DFT results

1. CuGa<sub>2</sub>Rh (space group P4<sub>2</sub>22): r2SCAN+rVV10 magnetic moment 0.00 μB per atom
2. KO<sub>6</sub>SbSr<sub>3</sub> (space group R-3c): r²SCAN magnetic moment 0.00 μB per atom
3. BCo<sub>2</sub>Mn (space group Pnma): r²SCAN magnetic moment 1.47 μB per atom
4. cadmium orthosilicate (space group Fddd): r²SCAN magnetic moment 0.00 μB per atom
5. Cd<sub>3</sub>MgTe<sub>4</sub> (space group R3m): r²SCAN magnetic moment 0.00 μB per atom
6. B<sub>2</sub>CsGa<sub>2</sub>KO<sub>7</sub> (space group P-31c): r²SCAN magnetic moment 0.00 μB per atom
7. CoSiTa (space group Pnma): r²SCAN magnetic moment 0.00 μB per atom
8. Be<sub>2</sub>Ge<sub>3</sub>NaP<sub>7</sub> (space group Pmmn): r²SCAN magnetic moment 0.00 μB per atom
9. NPW (space group P-6m2): HSE06 magnetic moment 0.00 μB per atom
10. Zr2Ru3OsSi2 (space group Pn-3m): r²SCAN magnetic moment 0.00 μB per atom
11. AgAlCd<sub>2</sub>S<sub>4</sub> (space group I-42m): r²SCAN magnetic moment 0.00 μB per atom
12. AsRb<sub>2</sub>SbZn<sub>2</sub> (space group Pmmn): r2SCAN+rVV10 magnetic moment 0.00 μB per atom
13. Ca<sub>3</sub>Mg<sub>21</sub>Mn<sub>4</sub>O<sub>32</sub> (space group Cmmm): r2SCAN+U magnetic moment 0.00 μB per atom
14. SSbTa<sub>8</sub> (space group P4mm): r²SCAN magnetic moment 0.00 μB per atom
15. Ba<sub>7</sub>O<sub>9</sub> (space group P-1): r²SCAN magnetic moment 0.00 μB per atom
16. GePtTe (space group P2<sub>1</sub>3): r2SCAN+rVV10 magnetic moment 0.00 μB per atom
17. Be<sub>3</sub>CdSe<sub>4</sub> (space group P2<sub>1</sub>): r2SCAN+rVV10 magnetic moment 0.00 μB per atom
18. Ba<sub>2</sub>SSe (space group R-3m): HSE06 magnetic moment 0.00 μB per atom
19. alpha-zinc pyrovanadate: r²SCAN magnetic moment 0.00 μB per atom
20. Al<sub>2</sub>SbTi<sub>4</sub> (space group P4/nmm): r²SCAN magnetic moment 0.00 μB per atom
21. KO<sub>16</sub>Sc<sub>3</sub>Ta<sub>2</sub>W<sub>2</sub> (space group P2/c): r²SCAN magnetic moment 0.00 μB per atom
22. BaPt4CdB2 (space group I-42m): PBEsol magnetic moment 0.00 μB per atom
23. Al<sub>4</sub>Co<sub>3</sub>Ru (space group R-3m): r²SCAN magnetic moment 0.00 μB per atom
24. As<sub>2</sub>Ca<sub>3</sub>CdS<sub>2</sub>Zn (space group P2<sub>1</sub>/m): r2SCAN+rVV10 magnetic moment 0.00 μB per atom
25. columbite-type zinc metavanadate: r²SCAN magnetic moment 0.00 μB per atom
26. Ba2PdAu2 (space group Cmcm): r²SCAN magnetic moment 0.00 μB per atom
27. AuMnS<sub>2</sub> (space group P-6m2): r²SCAN (remark: the magnetic order is undecided) magnetic moment 0.00 μB per atom
28. EuZr3C2N2 (space group R-3m): r²SCAN (remark: the magnetic order is undecided) magnetic moment 0.00 μB per atom
29. CuPt<sub>2</sub> (space group P-3m1): r2SCAN+rVV10 magnetic moment 0.00 μB per atom
30. BiLu<sub>4</sub>O<sub>36</sub>Ta<sub>11</sub> (space group P-1): r2SCANh magnetic moment 0.00 μB per atom
31. AlInO<sub>3</sub> (space group Pnma): HSE06 magnetic moment 0.00 μB per atom
32. Ca5LaCu16Al7 (space group I4mm): r²SCAN magnetic moment 0.00 μB per atom